Calculated properties

adsorbed PH₃ on Co/Si-terminated CoSi(100) was studied in r2SCAN+rVV10//rev-vdW-DF2 (remark: the same calculation in rev-vdW-DF2 missed its lab check on binding energies; the slab's lower magnetic state isn't used), where its ΔG of adsorption at 200 °C and a pressure of 10 Pa, harmonic adsorbate model equals -0.64 eV, its ΔG of adsorption at 300 °C and a pressure of 10 Pa, harmonic adsorbate model equals -0.41 eV and its ΔG of adsorption at 400 °C and a pressure of 10 Pa, harmonic adsorbate model equals -0.18 eV.
HCl adspecies on the Si-terminated (011) surface of PtSi (cell axes b < a < c) was studied in r2SCAN+rVV10//rev-vdW-DF2 (remark: the same calculation in rev-vdW-DF2 missed its lab check on binding energies), where its ΔG of adsorption at 200 °C and a pressure of 10 Pa, harmonic adsorbate model equals 0.70 eV, its ΔG of adsorption at 300 °C and a pressure of 10 Pa, harmonic adsorbate model equals 0.89 eV and its ΔG of adsorption at 400 °C and a pressure of 10 Pa, harmonic adsorbate model equals 1.08 eV.
CH₃F* on Si-terminated t-MoSi₂(112) was studied in optB88-vdW//rev-vdW-DF2 (remark: the same calculation in rev-vdW-DF2 missed its lab check on binding energies), where its ΔG of adsorption at 200 °C and a pressure of 10 Pa, harmonic adsorbate model equals 0.71 eV, its ΔG of adsorption at 300 °C and a pressure of 10 Pa, harmonic adsorbate model equals 0.90 eV and its ΔG of adsorption at 400 °C and a pressure of 10 Pa, harmonic adsorbate model equals 1.09 eV.
RuH₂(PF₃)₄ adsorbed on the Ru(0001) surface was studied in optB88-vdW//rev-vdW-DF2 (remark: the same calculation in rev-vdW-DF2 missed its lab check on binding energies; an adsorbed state has a lower form, perhaps behind a barrier; some starts fell apart, so it may be short-lived), where its ΔG of adsorption at 200 °C and a pressure of 10 Pa, harmonic adsorbate model equals 0.53 eV, its ΔG of adsorption at 300 °C and a pressure of 10 Pa, harmonic adsorbate model equals 0.81 eV and its ΔG of adsorption at 400 °C and a pressure of 10 Pa, harmonic adsorbate model equals 1.10 eV.
CH₃CH₂CH₂CH₃ adsorbed on the Pt(111) surface was studied in optB88-vdW//rev-vdW-DF2 (remark: the same calculation in rev-vdW-DF2 missed its lab check on binding energies), where its ΔG of adsorption at 200 °C and a pressure of 10 Pa, harmonic adsorbate model equals 0.45 eV, its ΔG of adsorption at 300 °C and a pressure of 10 Pa, harmonic adsorbate model equals 0.68 eV and its ΔG of adsorption at 400 °C and a pressure of 10 Pa, harmonic adsorbate model equals 0.91 eV.
CH₃OH adspecies on the Si-terminated (011) surface of IrSi (cell axes b < a < c) was studied in rev-vdW-DF2 (remark: this method missed its lab check on binding energies), where its ΔG of adsorption at 200 °C and a pressure of 10 Pa, harmonic adsorbate model equals 0.24 eV, its ΔG of adsorption at 300 °C and a pressure of 10 Pa, harmonic adsorbate model equals 0.48 eV and its ΔG of adsorption at 400 °C and a pressure of 10 Pa, harmonic adsorbate model equals 0.71 eV.
SiO adsorbate on Al-terminated γ-TiAl (110) was studied in rev-vdW-DF2 (remark: this method missed its lab check on binding energies; some starts fell apart, so it may be short-lived), where its ΔG of adsorption at 200 °C and a pressure of 10 Pa, harmonic adsorbate model equals -1.80 eV, its ΔG of adsorption at 300 °C and a pressure of 10 Pa, harmonic adsorbate model equals -1.55 eV and its ΔG of adsorption at 400 °C and a pressure of 10 Pa, harmonic adsorbate model equals -1.30 eV.
SiHI₃ on Si-terminated MnP-type RhSi(011), axes b < a < c was studied in r2SCAN+rVV10//rev-vdW-DF2 (remark: the same calculation in rev-vdW-DF2 missed its lab check on binding energies; some starts fell apart, so it may be short-lived), where its ΔG of adsorption at 200 °C and a pressure of 10 Pa, harmonic adsorbate model equals 0.40 eV, its ΔG of adsorption at 300 °C and a pressure of 10 Pa, harmonic adsorbate model equals 0.66 eV and its ΔG of adsorption at 400 °C and a pressure of 10 Pa, harmonic adsorbate model equals 0.93 eV.
Within rev-vdW-DF2, SiBr₂* on Si-terminated t-WSi₂(112) (remark: this method missed its lab check on binding energies) is found to have a ΔG of adsorption at 200 °C and a pressure of 10 Pa, harmonic adsorbate model of -0.93 eV, a ΔG of adsorption at 300 °C and a pressure of 10 Pa, harmonic adsorbate model of -0.66 eV and a ΔG of adsorption at 400 °C and a pressure of 10 Pa, harmonic adsorbate model of -0.39 eV.
adsorbed AlBrCl₂ on Al/Sc-terminated Al₃Sc(111) was studied in RPBE//rev-vdW-DF2 (remark: the same calculation in rev-vdW-DF2 missed its lab check on binding energies), where its ΔG of adsorption at 200 °C and a pressure of 10 Pa, harmonic adsorbate model equals 0.23 eV, its ΔG of adsorption at 300 °C and a pressure of 10 Pa, harmonic adsorbate model equals 0.48 eV and its ΔG of adsorption at 400 °C and a pressure of 10 Pa, harmonic adsorbate model equals 0.73 eV.
N₂ adsorbed on the Ir(211) surface was studied in RPBE//rev-vdW-DF2 (remark: the same calculation in rev-vdW-DF2 missed its lab check on binding energies), where its ΔG of adsorption at 200 °C and a pressure of 10 Pa, harmonic adsorbate model equals 0.48 eV, its ΔG of adsorption at 300 °C and a pressure of 10 Pa, harmonic adsorbate model equals 0.69 eV and its ΔG of adsorption at 400 °C and a pressure of 10 Pa, harmonic adsorbate model equals 0.91 eV.
Within optB88-vdW//rev-vdW-DF2, H2O adsorbed on N-terminated ε-TaN(10-11) (remark: the same calculation in rev-vdW-DF2 missed its lab check on binding energies) is found to have a ΔG of adsorption at 200 °C and a pressure of 10 Pa, harmonic adsorbate model of -0.16 eV, a ΔG of adsorption at 300 °C and a pressure of 10 Pa, harmonic adsorbate model of 0.07 eV and a ΔG of adsorption at 400 °C and a pressure of 10 Pa, harmonic adsorbate model of 0.29 eV.